First-principles data

In3GaN4 [#6] ([010] axis strained uniaxially by +2%) was studied in GFN1-xTB (tight binding), where its strain energy E_s equals 1.843 meV/atom and its tension-positive uniaxial stress equals 1.836 GPa. TaNb3P4 [#5] (uniaxially strained by +2% along [100], zero transverse strain) was studied in PET-OMAD-S (machine-learned potential), where its strain energy E_s equals 7.369 meV/atom and its tension-positive uniaxial stress equals 7.434 GPa. Within rev-vdW-DF2, MgZnO2 [R-3m] (-4.5% biaxial strain in the (0001) plane, other dimensions held) is found to have a strain energy E_s of 54.42 meV/atom and a mean in-plane normal stress in the tension-positive convention of -21.54 GPa. TlBiSe2 [#166] (biaxial ε_∥ = -2.4%, (0001) plane) was studied in PET-OMAD-S (machine-learned potential), where its strain energy E_s equals 5.483 meV/atom and its mean in-plane normal stress in the tension-positive convention equals -1.217 GPa. HfTiGe2 [Pmma] (+2.4% biaxial strain in the (001) plane) was studied in DFT (PBEsol) (remark: doubtful), where its strain energy E_s equals 12.56 meV/atom. Within rSCAN, LaFe3Si2 [#191] (biaxial ε_∥ = -1.2%, (0001) plane) (remark: doubtful) is found to have a strain energy E_s of 3.113 meV/atom. Within SevenNet-0 (machine-learned potential), ilmenite-type LiTaO3 (+1.8% shear deformation between [11-20] and [0001]) is found to have a strain energy E_s of 0.188 meV/atom and a τ of 0.291 GPa. Na2SO [#157] (biaxial ε_∥ = -1%, (0001) plane) was studied in MACE-MPA-0 (machine-learned potential), where its strain energy E_s equals 0.803 meV/atom and its mean in-plane normal stress in the tension-positive convention equals -0.730 GPa. Within MEAM (force field), MnFeNi2 [#12] ([100] axis strained uniaxially by +1%) (remark: not the ground state) is found to have a strain energy E_s of 0.756 meV/atom and a tension-positive uniaxial stress of 2.095 GPa. InGaAlN3 [#8] ([100] axis strained uniaxially by +2.4%) was studied in DFT (PBE), where its strain energy E_s equals 5.074 meV/atom and its tension-positive uniaxial stress equals 5.437 GPa. In3Al3N5P [P3m1] (+1.5% biaxial strain in the (0001) plane, other dimensions held) was studied in DFT (PBEsol), where its strain energy E_s equals 5.786 meV/atom and its mean in-plane normal stress in the tension-positive convention equals 4.340 GPa. LaAlTa2O8 [#5] (biaxial ε_∥ = +2%, (100) plane) was studied in MACE-MPA-0 (machine-learned potential), where its strain energy E_s equals 7.098 meV/atom and its mean in-plane normal stress in the tension-positive convention equals 4.118 GPa. SnGeSi2O8 [#5] (biaxial ε_∥ = +1.5%, (001) plane) was studied in DFT (PBE), where its strain energy E_s equals 0.883 meV/atom and its mean in-plane normal stress in the tension-positive convention equals 0.590 GPa. Within PBE+D3(BJ), HgZnS2 [P3m1] (-0.5% biaxial strain in the (10-10) plane) is found to have a strain energy E_s of 0.329 meV/atom and a mean in-plane normal stress in the tension-positive convention of -0.459 GPa. ZrN [#194] (uniaxially strained by +1% along [0001], zero transverse strain) was studied in SevenNet-l3i5 (machine-learned potential), where its strain energy E_s equals 1.738 meV/atom and its tension-positive uniaxial stress equals 4.499 GPa. SnGeSeTe [R3m] (+3.38% shear strain between [0001] and [1-100]) was studied in DFT (PBE), where its strain energy E_s equals 2.596 meV/atom and its τ equals 0.889 GPa. SnGe3HfSiN8 [#6] ([100] axis strained uniaxially by +0.75%) was studied in MACE-MPA-0 (machine-learned potential), where its strain energy E_s equals 0.182 meV/atom and its tension-positive uniaxial stress equals 0.608 GPa. Ga3AlO6 [#8] (biaxial ε_∥ = +2%, (001) plane) was studied in GFN1-xTB (tight binding), where its strain energy E_s equals 6.923 meV/atom and its mean in-plane normal stress in the tension-positive convention equals 4.875 GPa. VNb5N6 [#187] ((11-20) biaxial strain, ε_∥ = +2%, ε_⊥ = 0) was studied in PET-OMAD-S (machine-learned potential), where its strain energy E_s equals 17.34 meV/atom and its mean in-plane normal stress in the tension-positive convention equals 13.23 GPa. MnFe2 [#69] ((001) biaxial strain, ε_∥ = -4.5%, ε_⊥ = 0) was studied in MEAM (force field), where its strain energy E_s equals 68.12 meV/atom and its mean in-plane normal stress in the tension-positive convention equals -23.02 GPa. In2PSb [#156] (biaxial ε_∥ = +0.5%, (11-20) plane) was studied in MACE-MPA-0 (machine-learned potential), where its strain energy E_s equals 0.399 meV/atom and its mean in-plane normal stress in the tension-positive convention equals 0.410 GPa. GeSi2O6 [#21] (uniaxially strained by +2% along [100], zero transverse strain) was studied in optB88-vdW, where its strain energy E_s equals 3.254 meV/atom and its tension-positive uniaxial stress equals 3.635 GPa. Within PW91, Pt2NiCu9 [P4/mmm] (-2% biaxial strain in the (110) plane) is found to have a strain energy E_s of 7.733 meV/atom and a mean in-plane normal stress in the tension-positive convention of -5.478 GPa. Within DFT (PBE), La4TeS3O4 [#8] (biaxial ε_∥ = -0.5%, (100) plane) is found to have a strain energy E_s of 0.479 meV/atom and a mean in-plane normal stress in the tension-positive convention of -0.636 GPa. Within CHGNet 0.3.0 (machine-learned potential), Rb4KNaAu2O2 [#123] ((001) biaxial strain, ε_∥ = -4.5%, ε_⊥ = 0) is found to have a strain energy E_s of 21.62 meV/atom and a mean in-plane normal stress in the tension-positive convention of -2.351 GPa. Within MACE-MPA-0 (machine-learned potential), Ba2VNbO6 [#123] ([001] axis strained uniaxially by -1.5%) is found to have a strain energy E_s of 1.407 meV/atom and a tension-positive uniaxial stress of -2.135 GPa. Within PET-OMAD-S (machine-learned potential), PtNi3Si4 [#36] ([010] axis strained uniaxially by -1.6%) is found to have a strain energy E_s of 1.447 meV/atom and a tension-positive uniaxial stress of -2.253 GPa. Within PET-OMat-S (machine-learned potential), Pb2ZrTiO6 [Amm2] (+1% uniaxial strain along [010]) is found to have a strain energy E_s of 0.576 meV/atom and a tension-positive uniaxial stress of 1.304 GPa. Within PET-OMat-S (machine-learned potential), ScAl3N4 [#8] (biaxial ε_∥ = +1%, (100) plane) is found to have a strain energy E_s of 2.324 meV/atom and a mean in-plane normal stress in the tension-positive convention of 3.092 GPa. RuCo [#156] (uniaxially strained by +1.6% along [0001], zero transverse strain) was studied in MACE-MPA-0 (machine-learned potential), where its strain energy E_s equals 4.192 meV/atom and its tension-positive uniaxial stress equals 6.513 GPa. Within DFT (PBE), TaN [I41md] (-1.5% biaxial strain in the (110) plane, other dimensions held) is found to have a strain energy E_s of 13.12 meV/atom and a mean in-plane normal stress in the tension-positive convention of -13.34 GPa. Within PET-OMat-S (machine-learned potential), Bi2RuFeO6 [#146] ((0001) biaxial strain, ε_∥ = -1.5%, ε_⊥ = 0) is found to have a strain energy E_s of 6.155 meV/atom and a mean in-plane normal stress in the tension-positive convention of -5.146 GPa.